m-hafnium oxide, hydrogen–scandium complex (Hᵢ–Sc_{Hf}), charge -1, spin 1/2, about C1 symmetry, nucleus: O with 1 H at 0.99 Å, 1 Sc at 2.12 Å and 2 Hf at 2.19 to 2.21 Å, 2.19 Å from the atom with the most spin | r2SCAN on HSE06 geometries (remark: this charge is never the stable one; in a test radical the isotropic part was over 25% off the all-electron value) | ¹⁷O hyperfine coupling (A_xx + A_yy + A_zz)/3 -40.6 MHz | axial component of the ¹⁷O hyperfine tensor, (A∥ − A_iso)/2 -9.15 MHz
α-gallium nitride, oxygen–manganese complex (O_{N}–Mn_{Ga}), charge +1, spin 2, about Cs symmetry, nucleus: O with 3 Ga at 1.99 to 2.00 Å and 1 Mn at 2.15 Å, part of the defect, 2.15 Å from the atom with the most spin | DD-PBE0 on HSE06 geometries | ¹⁷O hyperfine coupling (A_xx + A_yy + A_zz)/3 -12.3 MHz | axial component of the ¹⁷O hyperfine tensor, (A∥ − A_iso)/2 -1.88 MHz | nuclear quadrupole coupling constant of ¹⁷O 2.32 MHz | integrated spin magnetization in the atom's Voronoi volume 0.076 electrons
monoclinic zirconia (space group P2₁/c), nitrogen–chlorine complex (N_{O}–Cl_{O}), charge -1, spin 1/2, on the O site with 4 Zr at a mean 2.21 Å and the O site with 3 Zr at a mean 2.09 Å, about C1 symmetry, nucleus: O with 4 Zr at 2.10 to 2.31 Å, 2.1 Å from the atom with the most spin | r2SCAN on HSE06 geometries (remark: in a test radical the isotropic part was over 25% off the all-electron value) | ¹⁷O hyperfine coupling (A_xx + A_yy + A_zz)/3 -2.87 MHz | axial component of the ¹⁷O hyperfine tensor, (A∥ − A_iso)/2 -6.25 MHz
MgO (space group Fm-3m), Ga on Mg's site next to Na on Mg's site, charge -1, spin 1/2, about C2v symmetry, nucleus: O with 5 Mg at 2.03 to 2.10 Å and 1 Ga at 2.29 Å, 2.29 Å from the atom with the most spin, mean of 2 alike | DD-PBE0 on HSE06 geometries (remark: this charge is never the stable one) | ¹⁷O hyperfine coupling (A_xx + A_yy + A_zz)/3 -125 MHz | axial component of the ¹⁷O hyperfine tensor, (A∥ − A_iso)/2 -11.3 MHz | nuclear quadrupole coupling constant of ¹⁷O -0.42 MHz | integrated spin magnetization in the atom's Voronoi volume 0.081 electrons
cubic yttrium oxide, oxygen–aluminum complex (Oᵢ–Al_{Y}), charge +1, spin 1/2, on the Y site with 6 O at a mean 2.28 Å, about C1 symmetry, nucleus: O with 1 O at 1.44 Å, 1 Al at 1.92 Å and 2 Y at 2.51 to 2.67 Å, part of the defect, 2.52 Å from the atom with the most spin | PBEsol on HSE06 geometries (remark: this charge is never the stable one) | ¹⁷O hyperfine coupling (A_xx + A_yy + A_zz)/3 -14.5 MHz | axial component of the ¹⁷O hyperfine tensor, (A∥ − A_iso)/2 -32.3 MHz | nuclear quadrupole coupling constant of ¹⁷O -16.3 MHz | integrated spin magnetization in the atom's Voronoi volume 0.185 electrons
sapphire (alumina), fluorine–carbon complex (F_{O}–C_{Al}), charge +1, spin 1/2, about C1 symmetry, nucleus: O with 1 C at 1.40 Å and 3 Al at 1.98 to 2.19 Å, 1.4 Å from the atom with the most spin | DD-PBE0 on HSE06 geometries | ¹⁷O hyperfine coupling (A_xx + A_yy + A_zz)/3 -17.0 MHz | axial component of the ¹⁷O hyperfine tensor, (A∥ − A_iso)/2 -13.3 MHz | nuclear quadrupole coupling constant of ¹⁷O -9.07 MHz | integrated spin magnetization in the atom's Voronoi volume 0.064 electrons
monoclinic gallium oxide, beryllium–beryllium complex (Be_{Ga}–Be_{Ga}), charge -1, spin 1/2, on the Ga site with 4 O at a mean 1.84 Å and the Ga site with 4 O at a mean 1.84 Å, about Cs symmetry, nucleus: O with 2 Be at 1.81 Å and 1 Ga at 2.12 Å, with the most spin | r2SCAN on HSE06 geometries (remark: in a test radical the isotropic part was over 25% off the all-electron value) | ¹⁷O hyperfine coupling (A_xx + A_yy + A_zz)/3 -111 MHz | axial component of the ¹⁷O hyperfine tensor, (A∥ − A_iso)/2 -125 MHz
HZO (space group Pc), manganese incorporated on the hafnium sublattice (Mn_{Hf}), polar orthorhombic phase, Hf and Zr in alternate (001) planes, charge -1, spin 2, about C1 symmetry, nucleus: O with 1 Mn at 1.97 Å, 1 Hf at 2.07 Å and 1 Zr at 2.20 Å, 1.97 Å from the atom with the most spin | DD-PBE0 on HSE06 geometries | ¹⁷O hyperfine coupling (A_xx + A_yy + A_zz)/3 -0.09 MHz | axial component of the ¹⁷O hyperfine tensor, (A∥ − A_iso)/2 1.94 MHz | integrated spin magnetization in the atom's Voronoi volume -0.007 electrons